HSE06-D3(BJ) on r2SCAN+rVV10 geometries run on bilayer of α-In2Se3-type In2S3 (fourfold side up) on α-In2Se3-type In2S3 (fourfold side down) in AbBcA AcBbA stacking, compressed along the stacking direction at 4 GPa, stacking written bottom first, anions in caps (remark: not checked against measurements; a layer's own planes slip at some shifts, so it may keep its form only by symmetry; sensitive to the layer spacing, which this method didn't relax) finished: energy (enthalpy) relative to AbBcA BaCcB stacking = 384.27 meV per unit cell